Computed values

compound; symmetry; case; functional; result
rhombohedral As2Te2S; R-3m; (0001) surface plane, against: water; band alignment (HSE06, as a correction to r2SCAN); "energy difference EC − E(H⁺/H₂) at pH 7 (HSE06, vacuum scale) -0.02 eV; E(O₂/H₂O) − EV (HSE06, pH 7) -0.16 eV; limiting driving force for water splitting at pH 7 (HSE06) -0.16 eV"
Ba2Mg6Ge3; P-62m; -; r²SCAN; magnetization M 0.0 μB/atom